{"compound": "tetragonal PrFeSi(100) surface", "space_group": "P4/nmm", "system": "film 4.0 angstroms in thickness", "method": "PBEsol", "remark": "doubtful", "surface energy γ [J/m^2]": 1.48}
{"compound": "hexagonal ruthenium monoboride(10-10) surface", "space_group": "P63/mmc", "system": "film 4.9 angstroms in thickness", "method": "vdW-DF-C09", "remark": "doubtful: it includes the strain energy of another functional's geometry", "surface energy γ [J/m^2]": 2.87}